Computed values

Formula & Case & Functional & Q$_{Bader}$(La), mean [e] & Q$_{Bader}$(Hf), mean [e] & Q$_{Bader}$(Zr), mean [e] & Q$_{Bader}$(O), mean [e] \\
\hline
polar orthorhombic (Pca21) Hf0.5Zr0.5O2 with La on 6.25% of the cation sites and compensating vacancies on 1.56% of the O sites & (111) film at -2% biaxial strain, one quasi-random Hf15Zr15La2O63 cell & r2SCAN+rVV10 & 2.13 & 2.72 & 2.68 & -1.35 \\